Within DFT-PBEsol, ordered W0.5Mo0.5Si2 (space group C2/m) (-2% uniaxial strain along [100]) is found to have a maximum distance from W to its first-shell neighbors of 2.615 Å and an average Poisson strain of 0.367 %.
Within DFT (LDA), a two-dimensional (2D) nanosheet of GaTe (gallium(II) telluride) is found to have a CBM depth below vacuum of 3.8 eV.
Within DFT-r2SCAN, Ti2Ga (space group P63/mmc) is found to have an average DOS within approximately ±0.2 eV of the Fermi level of 1.081 states/eV per atom.
Within DFT-PBE, alpha-manganese(II) sulfide (remark: not the ground state) is found to have a lattice parameter along the a axis of 5.107 Å, a theoretical density of 4.337 g/cm³ and an average distance from each atom to its closest neighbor of 2.554 Å. In experiments on MnS (Fm-3m), a = 5.221 Å (rock salt, 299 K) and the density is 3.99 g/cm³ (α, pycnometry).
ordered Sn0.125Si0.375Ge0.5 (space group I-42m) (+3.6% shear strain between [001] and [110]) was studied in GFN1-xTB (tight binding), where its lowest ω_opt(Γ) (< 0 if imaginary) equals 59.24 cm^-1.
Within SCAN, rock-salt yttrium mononitride (space group Fm-3m) (+1.6% biaxial strain in the (001) plane) is found to have an E_strained − E_unstrained of 9.218 meV/atom and an avg. in-plane stress (+ = tension) of 5.541 GPa.
Within DFT-PBE, BaSrRu2O6 (space group Imm2) (+6.75% shear strain between [001] and [100]) is found to have an average distance from each atom to its closest neighbor of 2.135 Å, a minimum first-shell coordination distance d_min of O of 1.967 Å and a maximum distance from O to its first-shell neighbors of 2.083 Å.
Within DFT-PBEsol, ordered Ga0.5Al0.5P (space group Cm) (-0.8% biaxial strain in the (001) plane) is found to have a lowest ω_opt(Γ) (< 0 if imaginary) of 80.13 cm^-1, a mean electronic dielectric constant ε_∞ of 9.394 and a static refractive index n(0) averaged over directions of 3.065.
Within DFT-r2SCAN, ordered Ta0.4Nb0.6As (space group C2/m) is found to have an average nearest-neighbor distance at the 6-coordinate As site of 2.716 Å.
WTaTe4 (space group P-6m2) (+3% biaxial strain in the (0001) plane, other dimensions held) was studied in DFT-PBEsol, where its calculated band gap E_g equals 0.0 eV.
Within DFT-PBE, Lu2CrAl3 (space group P63/mmc) is found to have a volume of 19 A^3/atom.
Within DFT-r2SCAN, TaNbW2C2N2 (space group Pmm2) (+1.5% biaxial strain in the (001) plane) (remark: doubtful) is found to have an E_strained − E_unstrained of 12.00 meV/atom.